Calculated properties

evGW0@r²SCAN predicts that Ga2Al3P4As (Imm2, no. 44) (under 8 GPa) has a calculated min. direct gap of 2.211 eV.
DFT-LDA predicts that zinc-blende MgSe (F-43m) (+3% biaxial strain in the (001) plane, other dimensions held) has a total (electronic + ionic) dielectric constant of 7.6.